The reaction Al* + 3 F* + Hacac(g) → AlF2(acac)(g) + HF(g) at the added Al atom (originally bonded to 5 F) on α-AlF3(01-12) with a single AlF3 ad-unit (1.92 nm² cell) was studied in RPBE//r2SCAN+rVV10 (remark: r2SCAN+rVV10 missed its lab check on which materials etch), where its overall reaction energy per atom removed equals 0.93 eV. Within RPBE//r2SCAN+rVV10, the reaction Al* + 3 F* + 3 Hacac(g) → Al vacancy + Al(acac)3(g) + 3 HF(g) at a top Al atom (originally bonded to 3 O and 3 F) on fluorinated α-Al2O3(0001), with 15.3 F per nm² (1.37 nm² cell) (remark: r2SCAN+rVV10 missed its lab check on which materials etch) is found to have an overall reaction energy per atom removed of 2.24 eV. The etch reaction ZrF4(s) + 4 Hhfac(g) → Zr(hfac)4(g) + 4 HF(g) of ZrF4 bulk phase [C2/c] was studied in rev-vdW-DF2//r2SCAN+rVV10 (remark: only r2SCAN+rVV10 has a lab check's verdict), where its overall reaction energy per atom removed equals 1.69 eV. Within ωB97M-V//r2SCAN+rVV10, the reaction Ni* + 2 Cl* + 2 PMe3(g) → NiCl2(PMe3)2(g) at the added Ni atom (originally bonded to 4 Cl) on NiCl2(10-14) with one added NiCl2 unit (1.44 nm² cell) (remark: not checked against measurements; another spin state is close in energy) is found to have an overall reaction energy per atom removed of -1.43 eV. Within r2SCAN+rVV10, the etch reaction LaF3(s) + Hacnac(g) → LaF2(acnac)(g) + HF(g) (acnac = 4-iminopent-2-en-2-olate) of LaF3 bulk phase [P-3c1] is found to have an overall reaction energy per atom removed of 4.58 eV. The reaction Ga* + 3 F* + 3 Hhfac(g) → Ga vacancy + Ga(hfac)3(g) + 3 HF(g) at a top Ga atom (originally bonded to 5 F) on amorphous GaF3 (a-GaF3) (1.39 nm² cell) was studied in RPBE//r2SCAN+rVV10 (remark: r2SCAN+rVV10 missed its lab check on which materials etch; one site of one small amorphous model), where its overall reaction energy per atom removed equals 1.31 eV. Within r2SCAN+rVV10, the reaction Zn* + 2 F* + 2 PMe3(g) → Zn vacancy + ZnF2(PMe3)2(g) at a top Zn atom (originally bonded to 4 F and 1 O) on fluorinated wz-ZnO(10-10), 11.9 F nm⁻² (1.34 nm² cell) (remark: not checked against measurements; the surface is metastable, as it has a lower form) is found to have an overall reaction energy per atom removed of 0.64 eV. The etch reaction ZrF4(s) + HCOOH(g) → ZrF3(HCOO)(g) + HF(g) of ZrF4 bulk phase [C2/c] was studied in HSE06-D3(BJ)//r2SCAN+rVV10 (remark: only r2SCAN+rVV10 has a lab check's verdict), where its overall reaction energy per atom removed equals 2.52 eV. Within rev-vdW-DF2//r2SCAN+rVV10, the etch reaction MgCl2(s) + NH3(g) → MgCl2(NH3)(g) of MgCl2 bulk phase [R-3m] (remark: only r2SCAN+rVV10 has a lab check's verdict) is found to have an overall reaction energy per atom removed of 1.21 eV. The reaction Sc* + 3 F* + SiI4(g) → Sc vacancy + ScF2I(g) + SiFI3(g) at a top Sc atom (originally bonded to 5 F) on five-coordinate site of ScF3(100) (1.62 nm² cell) was studied in HSE06-D3(BJ)//r2SCAN+rVV10 (remark: r2SCAN+rVV10 missed its lab check on which materials etch; the vacancy's form may be peculiar to r2SCAN+rVV10), where its overall reaction energy per atom removed equals 5.54 eV. The reaction Hf* + 4 Cl* + en(g) → Hf vacancy + HfCl4(en)(g) (en = ethylenediamine) at a top Hf atom (originally bonded to 4 O and 3 Cl) on chlorinated monoclinic HfO2(-111), with 9.2 Cl per nm² (1.31 nm² cell) was studied in HSE06-D3(BJ)//r2SCAN+rVV10 (remark: not checked against measurements; includes the strain of a crowded layer; may include a rearrangement of the surface), where its overall reaction energy per atom removed equals -0.17 eV. Within ωB97M-V//r2SCAN+rVV10, the reaction Mg* + 2 CH3COOH(g) → Mg vacancy holding 2 H + Mg(CH3COO)2(g) at a top Mg atom (originally bonded to 5 O) on clean MgO(100) surface (1.41 nm² cell) (remark: r2SCAN+rVV10 missed its lab check on which materials etch) is found to have an overall reaction energy per atom removed of 0.61 eV. The reaction Hf* + 4 F* + Ga(NMe2)3(g) → Hf vacancy + HfF3(NMe2)(g) + GaF(NMe2)2(g) at a top Hf atom (originally bonded to 6 F) on amorphous HfF4 (a-HfF4) (1.39 nm² cell) was studied in rev-vdW-DF2//r2SCAN+rVV10 (remark: r2SCAN+rVV10 missed its lab check on which materials etch; one site of one small amorphous model), where its overall reaction energy per atom removed equals 2.59 eV. Within HSE06-D3(BJ)//r2SCAN+rVV10, the reaction Sn* + 4 F* + 4 CH4(g) → Sn vacancy + Sn(CH3)4(g) + 4 HF(g) at a top Sn atom (originally bonded to 6 F) on SnF4(001) surface (1.65 nm² cell) (remark: r2SCAN+rVV10 missed its lab check on which materials etch) is found to have an overall reaction energy per atom removed of 6.75 eV. Within RPBE//r2SCAN+rVV10, the reaction In* + 3 F* + 3 HCl(g) → In vacancy + InCl3(g) + 3 HF(g) at a top In atom (originally bonded to 3 O and 3 F) on surface-fluorinated bixbyite In2O3(111) (F coverage: 3.4 atoms/nm²) (1.78 nm² cell) (remark: r2SCAN+rVV10 missed its lab check on which materials etch) is found to have an overall reaction energy per atom removed of 2.20 eV. Within RPBE//r2SCAN+rVV10, the etch reaction CoCl2(s) + 2 HBr(g) → CoBr2(g) + 2 HCl(g) of bulk CoCl2 [R-3m] (remark: only r2SCAN+rVV10 has a lab check's verdict) is found to have an overall reaction energy per atom removed of 0.48 eV.